- CuNiSb2 (P-3m1, no. 164), (20-21) face, spin-restricted: r2SCAN electron work function 4.6 eV
- Li2CuZn (Fm-3m), (111) surface: r2SCAN electron work function 3.3 eV
- MnAuS2 (P-6m2), (11-20) surface: r2SCAN electron work function 5.3 eV
- ThNi2 (P6/mmm), (10-11) surface, no spin: r2SCAN electron work function 3.3 eV